Simulation summary

Within r²SCAN, B4Rh5Sr2 (space group Fmmm, #69) is found to have a shear modulus of 87 GPa and a Young's modulus of 221 GPa.
Co2Ga3Mn (space group P4/mmm, #123) was studied in r²SCAN, where its width of the hyperbolic range of photon energy equals 0.00 eV, its chroma C* equals 3, its lightness L* equals 74, its redness a* equals 0.00, its yellowness b* equals 3 and its least plasma energy over polarisations equals 3.27 eV.
Bi2CCa6 (space group Fm-3m, #225) was studied in r²SCAN, where its density equals 4.30 g/cm³, its energy above competing phases equals 6 meV/atom and its cohesive energy equals 3.41 eV/atom.
ErLiMgN4W (space group Pc, #7) was studied in r²SCAN, where its density equals 6.81 g/cm³ and its energy above competing phases equals 19 meV/atom.
Within r²SCAN, Li4Ca2LaTe2 (space group P4/nmm) (no spin) is found to have a formation energy of -0.80 eV/atom.
Sc2TaRu4Ge (space group P4/mmm) (element: Ge) was studied in a learned potential, harmonic, on a structure that the potential relaxed and DFT didn't, where its lowest optical phonon at Γ (negative if imaginary) by a learned potential equals 127 cm⁻¹, its highest phonon at Γ without the LO shift by a learned potential equals 332 cm⁻¹, its lowest phonon among the waves that double the cell (negative if imaginary) by a learned potential equals 66 cm⁻¹, its most imaginary phonon (negative, or 0 if there is none) by a learned potential equals 0 cm⁻¹, its top of the phonon spectrum by a learned potential equals 334 cm⁻¹ and its mean phonon frequency by a learned potential equals 192 cm⁻¹.
Within r²SCAN, Pb2BiSn2PTe4 (space group Cm) is found to have a bulk modulus of 31 GPa.
Within r2SCAN+rVV10, Cl5GaHg2(010) (space group P2/c, #13) is found to have an ionization energy of 7.67 eV.
Within r2SCAN+rVV10, AlInMgS4 (space group P2/m, #10) is found to have a volume of 22.1 Å³/atom.
CaIn2NbTi2 (space group P4/mmm, #123) was studied in GGA-PBEsol, where its shear modulus equals 42 GPa and its Young's modulus equals 106 GPa.
S3Sn2Th3 (space group I4/mmm, #139) was studied in r2SCAN+rVV10, with independent particles, where its film's extinction coefficient k at 193 nm equals 2.00, its film's refractive index n at 193 nm equals 1.96 and its thickness for an optical density of 3 at 193 nm equals 53 nm.
Within r2SCAN+rVV10, Ag2Te17 (space group C2, #5) is found to have a shear modulus of 15 GPa and a Young's modulus of 38 GPa.